Simulation summary

formula; space group; theory; result
monoclinic ordered Al0.25In0.5Ga0.25Se0.5S0.5; Cm, #8; r²SCAN+D3(BJ); "average distance from In to its 4 nearest neighbors 2.654 angstrom; average distance from Al to its 4 nearest neighbors 2.429 angstrom"
monoclinic ordered InBiS0.5Se0.5Te2; Cm, #8; r²SCAN+D3(BJ); "average distance from In to its 4 nearest neighbors 2.823 angstrom; average distance from Bi to its 4 nearest neighbors 2.974 angstrom"
triclinic ordered In1.5Ga0.5S3; P1, #1; DFT-r2SCAN; average distance from In to its 4 nearest neighbors 2.483 angstrom
monoclinic ordered In0.5Ga0.5AlBSb3; C2, #5; DFT-r2SCAN; "average distance from In to its 4 nearest neighbors 2.748 angstrom; average distance from Ga to its 4 nearest neighbors 2.622 angstrom"
orthorhombic In2GaBP4; Pmm2, #25; DFT-r2SCAN; average distance from In to its 4 nearest neighbors 2.509 angstrom
orthorhombic ordered Al0.5In0.5P0.25As0.25Sb0.5; Amm2, #38; DFT-r2SCAN; average distance from In to its 4 nearest neighbors 2.704 angstrom
monoclinic AlInB2Sb3As; Cm, #8; r²SCAN+rVV10; "average distance from In to its 4 nearest neighbors 2.662 angstrom; average distance from Al to its 4 nearest neighbors 2.548 angstrom"
monoclinic Sr3Zn3Cd2InGa6; C2, #5; DFT-r2SCAN; "average distance from In to its 4 nearest neighbors 2.721 angstrom; average distance from Cd to its 4 nearest neighbors 2.703 angstrom"